First-principles data

Within DFT-HSE06, HfVO4 (C2/m) (remark: without scattering by spins) is found to have a κ_L along a at 300 K (HSE06, BTE) of 7.45 W m⁻¹ K⁻¹, a lattice thermal conductivity along the b axis at 300 K from the Boltzmann transport equation with HSE06 of 10.41 W m⁻¹ K⁻¹, a κ_L,c (300 K, BTE, HSE06) of 6.13 W m⁻¹ K⁻¹, an isotropic average of κ_l at 300 K in the absence of isotopic disorder (HSE06 Boltzmann transport calculation) of 7.85 W m⁻¹ K⁻¹ and a phonon thermal conductivity in the direction of highest conductivity at 300 K from HSE06 Boltzmann transport calculations of 10.41 W m⁻¹ K⁻¹.
Within r²SCAN+rVV10, InSnTe3 (R-3) is found to have a net magnetization of 0.00 μ_B/atom.
Bi2TiO5 (Cmc2_1) (start: r²SCAN, carriers: electrons) was studied in G0W0 from r²SCAN, with spin-orbit coupling where it matters, averaged at 300 K, over all directions, where its mean effective mass of conduction electrons from one-shot GW equals 0.55 m₀.
Within DFT-r2SCAN, the (001) monoclinic Rb2MoO4 surface is found to have a surface energy σ of 0.21 J/m2.
Within DFT-HSE06, Ca6ZrO8 (Fm-3m) is found to have a phonon thermal conductivity in the direction of highest conductivity at 300 K from HSE06 Boltzmann transport calculations of 6.93 W m⁻¹ K⁻¹.
TaW2 (P63/mmc) was studied in DFT-r2SCAN, where its crystal density equals 17.56 g/cm3, its E_hull (compound itself excluded from the hull) equals 208 meV per atom, its atomisation energy per atom equals 7.87 eV/atom and its density of states at the Fermi level equals 0.73 per eV per atom.
delafossite CuInO2 (R-3m) was studied in DFT-r2SCAN, where its crystal density equals 6.39 g/cm3, its E_hull (compound itself excluded from the hull) equals 21 meV per atom and its atomisation energy per atom equals 4.32 eV/atom.
CuCo4InSe8 (F-43m) was studied in Boltzmann equation in the hybrid HSE06, where its relative coherence contribution to the lattice thermal conductivity at 300 K (BTE, HSE06) equals 2.08 %, its ratio of maximum to minimum directional lattice thermal conductivity at 300 K from the Boltzmann transport equation with HSE06 equals 1.00, its lattice thermal conductivity along the least conductive direction at 300 K (BTE, HSE06) equals 9.60 W m⁻¹ K⁻¹, its HSE06 average phonon linewidth-to-frequency ratio at 300 K equals 0.9 % and its directionally averaged HSE06 κ_L at 300 K equals 9.6 W m⁻¹ K⁻¹.
La4OsSi (C2/c) was studied in DFT-r2SCAN, where its G-modulus equals 19 GPa and its elastic modulus equals 49 GPa.
Within DFT-r2SCAN, Hf3C2O (C2/m) is found to have a median-to-maximum ratio of the plasma frequencies along the three principal axes of 0.70, a fraction of incident solar radiation absorbed by a flat surface of 41 %, a visible light transmittance of a film 10 nm thick of 55 %, a −Re(ε)/Im(ε) at a wavelength of 633 nm of 0.61, a reflectivity at 633 nm of 58 % and a variation of reflectance R with polarisation at 633 nm of 21 points.
Measurements on Li2(Si0.25Ge0.75)2O5 (alloy, orthorhombic, Aem2) find a density of 3.3 g/cm³ (single crystal, directly measured density). Li4Ge3SiO10 (P1) was studied in DFT-r2SCAN, where its crystal density equals 3.23 g/cm3, its E_hull (compound itself excluded from the hull) equals 17 meV per atom and its atomisation energy per atom equals 5.05 eV/atom.
the (20-21) SrRh6Si4 surface (P-6m2) was studied in DFT-r2SCAN, where its surface energy σ equals 1.77 J/m2.
Within DFT-r2SCAN, the (0001) Mn2Pd4AlSn surface (R-3m) is found to have a vacuum work function of 4.71 eV.
GdCdGa (P-62m) was studied in DFT-r2SCAN, where its crystal density equals 8.36 g/cm3, its E_hull (compound itself excluded from the hull) equals -13 meV per atom, its atomisation energy per atom equals 3.21 eV/atom and its density of states at the Fermi level equals 0.12 per eV per atom.
Within DD-RSH-CAM with spin-orbit coupling, YZnPO (R-3m) is found to have a calculated lowest direct band-to-band transition energy minus band gap in DD-RSH-CAM of 0.05 eV.
CsErO2 (P6_3/mmc) was studied in DFT-r2SCAN, where its heat of formation equals -2.94 eV/atom.
Within DFT-HSE06, brannerite-type MgV2O6 (C2/m) is found to have a calculated smallest direct gap of 4.17 eV.
Within r²SCAN+rVV10, Ag2CdSiTe4 (I-42m) (remark: without LO-TO splitting) is found to have a top zone-centre optical mode of 352 1/cm.
Within Meep, on r²SCAN with the gap of HSE06, TlCaZrF7 (Cmcm) is found to have an efficiency η of a metalens zone (λ = 365 nm) of 23.5 %.
Within a learned potential, harmonic, on a structure that the potential relaxed and DFT didn't, Ca10Sb4O3 (I4/mmm) (element: Ca) is found to have a frequency of the softest zone-centre optic mode with a machine-learning interatomic potential (negative when imaginary) of 48 1/cm, a highest Γ-point phonon frequency without LO-TO splitting (machine-learning potential) of 361 1/cm, a lowest phonon frequency at cell-doubling wavevectors from a machine-learning potential (negative if imaginary) of 24 1/cm, a frequency of the most unstable phonon mode with a machine-learned interatomic potential (negative, or 0 if all modes are stable) of 0 1/cm, a MLIP maximum phonon frequency of 384 1/cm and a mean phonon frequency ⟨ω⟩ (MLIP) of 187 1/cm.
Tl2HfTe3 (P2_1/m) was studied in DFT-r2SCAN, where its volume equals 34.2 Å³/atom.
The (113) surface of Mg6Pd (Cmcm) was studied in DFT-r2SCAN, where its vacuum work function equals 3.69 eV.
Within G0W0 from r²SCAN, Y3Pd2 (R-3) is found to have a G0W0 electron lifetime at 2 eV of 2.8 fs, a mean free path for inelastic scattering of 2 eV electrons at the G0W0 level of 0.6 nm, a mean free path for inelastic scattering of 5 eV electrons at the G0W0 level of 0.2 nm, an inelastic lifetime τ of 2 eV holes in the G0W0 approximation of 3.3 fs and a hot-hole inelastic mean free path λ_h at 2 eV from one-shot GW of 1.0 nm.
spinel MnFe2O4 (Fd-3m) was studied in Boltzmann equation in r²SCAN, where its fractional contribution of intermode tunnelling to κ_ph at T = 300 K from the phonon Boltzmann equation in r2SCAN equals 5.00 % and its average frequency-normalised phonon broadening at 300 K at the r2SCAN level equals 2.9 %.